Calculated properties

lithium aluminide (LiAl) [No. 51], spin-orbit: if heavy | isotropic Eliashberg theory in r2SCAN | isotropic Eliashberg T<sub>c</sub> (r2SCAN, SOC-corrected where applicable): 0.0 K
MgCoB<sub>4</sub> [No. 65], spin-orbit: if heavy | isotropic Eliashberg theory in r2SCAN | isotropic Eliashberg T<sub>c</sub> (r2SCAN, SOC-corrected where applicable): 0.0 K
ScBe2B [Cmcm], spin-orbit: if heavy | isotropic Eliashberg theory in r2SCAN | isotropic Eliashberg T<sub>c</sub> (r2SCAN, SOC-corrected where applicable): 3.0 K
CsCl-type CuBe, spin-orbit: if heavy | isotropic Eliashberg theory in r2SCAN | isotropic Eliashberg T<sub>c</sub> (r2SCAN, SOC-corrected where applicable): 0.0 K
Zr<sub>3</sub>Al<sub>2</sub> [No. 136], spin-orbit: if heavy | isotropic Eliashberg theory in r2SCAN | isotropic Eliashberg T<sub>c</sub> (r2SCAN, SOC-corrected where applicable): 8.1 K
Sc<sub>5</sub>Te<sub>4</sub>Se [No. 139], spin-orbit: if heavy | Eliashberg theory (on r2SCAN's linear response, with PBEsol's spin-orbit correction) | isotropic Eliashberg T<sub>c</sub> (r2SCAN, SOC-corrected where applicable): 2.2 K | r2SCAN superconducting critical temperature from the anisotropic Eliashberg equations with any spin–orbit coupling (SOC) correction applied: 3.3 K | electron-phonon coupling parameter λ<sub>el</sub>-ph: 0.64 | logarithmic moment ω<sub>log</sub> of the Eliashberg spectral function at the r2SCAN level, after any spin-orbit correction: 10.7 meV | Sommerfeld coefficient γ (r2SCAN, SOC-corrected where applicable): 26.05 mJ/(mol K²) | London magnetic penetration depth of the defect-free crystal (r2SCAN plus any SOC correction): 75 nm
SiB4P3 [P-43m], spin-orbit: if heavy | isotropic Eliashberg theory in r2SCAN | isotropic Eliashberg T<sub>c</sub> (r2SCAN, SOC-corrected where applicable): 5.9 K
La5AsS4 [I4/mmm] | isotropic Eliashberg theory in r2SCAN | isotropic Eliashberg T<sub>c</sub> (r2SCAN, SOC-corrected where applicable): 0.0 K
Sc<sub>3</sub>ZrN<sub>3</sub> [No. 8], spin-orbit: if heavy | isotropic Eliashberg theory in r2SCAN | isotropic Eliashberg T<sub>c</sub> (r2SCAN, SOC-corrected where applicable): 0.0 K
TiV2C3 [P-3m1], spin-orbit: if heavy | isotropic Eliashberg theory in r2SCAN | isotropic Eliashberg T<sub>c</sub> (r2SCAN, SOC-corrected where applicable): 13.6 K
HfNb4C4N [I4/mmm], spin-orbit: if heavy | Eliashberg theory (on r2SCAN's linear response, with PBEsol's spin-orbit correction) | isotropic Eliashberg T<sub>c</sub> (r2SCAN, SOC-corrected where applicable): 21.5 K | r2SCAN superconducting critical temperature from the anisotropic Eliashberg equations with any spin–orbit coupling (SOC) correction applied: 22.4 K | electron-phonon coupling parameter λ<sub>el</sub>-ph: 1.21 | logarithmic average phonon frequency ω<sub>log</sub>: 23.6 meV | Sommerfeld coefficient γ (r2SCAN, SOC-corrected where applicable): 20.83 mJ/(mol K²) | London magnetic penetration depth of the defect-free crystal (r2SCAN plus any SOC correction): 45 nm
GaAl<sub>3</sub> [No. 194], spin-orbit: if heavy | isotropic Eliashberg theory in r2SCAN | isotropic Eliashberg T<sub>c</sub> (r2SCAN, SOC-corrected where applicable): 1.8 K
NiCu<sub>3</sub> [No. 221] | isotropic Eliashberg theory in r2SCAN | isotropic Eliashberg T<sub>c</sub> (r2SCAN, SOC-corrected where applicable): 0.0 K
Sr2La2CdZnTl2 [P-4m2], spin-orbit: if heavy | Eliashberg theory (on r2SCAN's linear response, with PBEsol's spin-orbit correction) | isotropic Eliashberg T<sub>c</sub> (r2SCAN, SOC-corrected where applicable): 0.0 K | r2SCAN superconducting critical temperature from the anisotropic Eliashberg equations with any spin–orbit coupling (SOC) correction applied: 0.0 K | EPC constant λ (r2SCAN, SOC-corrected where applicable): 0.32 | logarithmic moment ω<sub>log</sub> of the Eliashberg spectral function at the r2SCAN level, after any spin-orbit correction: 7.6 meV | Sommerfeld coefficient γ (r2SCAN, SOC-corrected where applicable): 9.63 mJ/(mol K²) | λ⟨ω²⟩: 25 meV²
TaWB<sub>2</sub> [No. 74], spin-orbit: if heavy | Eliashberg theory (on r2SCAN's linear response, with PBEsol's spin-orbit correction) | isotropic Eliashberg T<sub>c</sub> (r2SCAN, SOC-corrected where applicable): 3.4 K | r2SCAN superconducting critical temperature from the anisotropic Eliashberg equations with any spin–orbit coupling (SOC) correction applied: 3.6 K | electron-phonon coupling parameter λ<sub>el</sub>-ph: 0.57 | logarithmic average phonon frequency ω<sub>log</sub>: 25.8 meV | Sommerfeld coefficient γ (r2SCAN, SOC-corrected where applicable): 5.13 mJ/(mol K²) | London magnetic penetration depth of the defect-free crystal (r2SCAN plus any SOC correction): 48 nm
CsCl-type ScRu | isotropic Eliashberg theory in r2SCAN | isotropic Eliashberg T<sub>c</sub> (r2SCAN, SOC-corrected where applicable): 0.1 K
vanadium disilicide (VSi<sub>2</sub>) [No. 22], spin-orbit: if heavy | isotropic Eliashberg theory in r2SCAN | isotropic Eliashberg T<sub>c</sub> (r2SCAN, SOC-corrected where applicable): 0.1 K
MgZr5Sb2 [P-4m2], spin-orbit: if heavy | Eliashberg theory (on r2SCAN's linear response, with PBEsol's spin-orbit correction) | isotropic Eliashberg T<sub>c</sub> (r2SCAN, SOC-corrected where applicable): 2.9 K | r2SCAN superconducting critical temperature from the anisotropic Eliashberg equations with any spin–orbit coupling (SOC) correction applied: 3.1 K | electron-phonon coupling parameter λ<sub>el</sub>-ph: 0.62 | logarithmic average phonon frequency ω<sub>log</sub>: 14.8 meV | Sommerfeld coefficient γ (r2SCAN, SOC-corrected where applicable): 21.69 mJ/(mol K²) | London magnetic penetration depth of the defect-free crystal (r2SCAN plus any SOC correction): 77 nm
HfTiN<sub>2</sub> [No. 166], spin-orbit: if heavy | Eliashberg theory (on r2SCAN's linear response, with PBEsol's spin-orbit correction) | isotropic Eliashberg T<sub>c</sub> (r2SCAN, SOC-corrected where applicable): 10.6 K | r2SCAN superconducting critical temperature from the anisotropic Eliashberg equations with any spin–orbit coupling (SOC) correction applied: 11.5 K | electron-phonon coupling parameter λ<sub>el</sub>-ph: 0.80 | logarithmic average phonon frequency ω<sub>log</sub>: 26.8 meV | Sommerfeld coefficient γ (r2SCAN, SOC-corrected where applicable): 6.58 mJ/(mol K²) | London magnetic penetration depth of the defect-free crystal (r2SCAN plus any SOC correction): 38 nm
Ge4Te5 [P-3m1], spin-orbit: if heavy | Eliashberg theory (on r2SCAN's linear response, with PBEsol's spin-orbit correction) | isotropic Eliashberg T<sub>c</sub> (r2SCAN, SOC-corrected where applicable): 4.0 K | r2SCAN superconducting critical temperature from the anisotropic Eliashberg equations with any spin–orbit coupling (SOC) correction applied: 4.3 K | electron-phonon coupling parameter λ<sub>el</sub>-ph: 0.93 | logarithmic average phonon frequency ω<sub>log</sub>: 6.9 meV | Sommerfeld coefficient γ (r2SCAN, SOC-corrected where applicable): 24.31 mJ/(mol K²) | London magnetic penetration depth of the defect-free crystal (r2SCAN plus any SOC correction): 88 nm
Zr2NbC3 [P63/mmc], spin-orbit: if heavy | isotropic Eliashberg theory in r2SCAN | isotropic Eliashberg T<sub>c</sub> (r2SCAN, SOC-corrected where applicable): 26.4 K
Ti3NbN4 [Pm-3m] | isotropic Eliashberg theory in r2SCAN | isotropic Eliashberg T<sub>c</sub> (r2SCAN, SOC-corrected where applicable): 22.8 K
dititanium carbide (Ti<sub>2</sub>C) [No. 166], spin-orbit: if heavy | isotropic Eliashberg theory in r2SCAN | isotropic Eliashberg T<sub>c</sub> (r2SCAN, SOC-corrected where applicable): 0.5 K
Ta2MoTcNi2B4 [Pmm2], spin-orbit: if heavy | Eliashberg theory (on r2SCAN's linear response, with PBEsol's spin-orbit correction) | isotropic Eliashberg T<sub>c</sub> (r2SCAN, SOC-corrected where applicable): 0.3 K | r2SCAN superconducting critical temperature from the anisotropic Eliashberg equations with any spin–orbit coupling (SOC) correction applied: 0.4 K | electron-phonon coupling parameter λ<sub>el</sub>-ph: 0.37 | logarithmic average phonon frequency ω<sub>log</sub>: 28.8 meV | Sommerfeld coefficient γ (r2SCAN, SOC-corrected where applicable): 13.17 mJ/(mol K²) | London magnetic penetration depth of the defect-free crystal (r2SCAN plus any SOC correction): 85 nm